DFT results

1. SnZrSe2Te2 in P3m1: LAK (remark: doubtful: it includes the strain energy of another functional's geometry) ΔEf -0.66 eV/atom
2. RhPt3 in P63/mmc: HSE06 hybrid DFT D(E) averaged from about 0.2 eV below to about 0.2 eV above EF 1.098 states/eV per atom
3. TaHfSi in Ima2: BEEF-vdW D(E) averaged from about 0.2 eV below to about 0.2 eV above EF 0.541 states/eV per atom
4. SnInSc4C2 in P-6m2: SevenNet-l3i5 (machine-learned potential) bulk modulus B0 88 GPa
5. LiInTe2 in P-3m1: r2SCAN meta-GGA calculated direct band gap 1.190 eV; vs observed: LiInTe2 (chalcopyrite, I-42d): band gap 1.46 eV
6. cristobalite-type PNO in I212121, uniaxial strain ∥ [100]: -1.6%: LMBJ calculated direct band gap 7.699 eV
7. AuCuF6 in R-3, +4.5% shear strain between [0001] and [11-20]: r2SCAN meta-GGA average nearest-neighbour interatomic distance 1.948 Å, shortest Cu–X distance (X in the first shell) 1.930 Å, largest Cu–ligand distance in the first coordination shell 1.958 Å
8. CuAgIn2Se2Te2 in P1: HSE06 hybrid DFT calculated direct band gap 0.833 eV
9. InCl2Br in Cm: HSE06+D3 average distance between In and its 6 nearest neighbours 2.583 Å
10. MoP in P-6m2, +1.5% shear strain between [11-20] and [1-100]: MACE-MPA-0 (machine-learned potential) min. optical phonon freq. at Γ (imag. as negative) 197.6 1/cm
11. BiSrBaSbO6 in Cm: HSE06 hybrid DFT calculated energy band gap 3.02 eV
12. TiSi5Mo2Ru4 in I4/mmm: DFT (PBEsol) ΔEf -0.60 eV/atom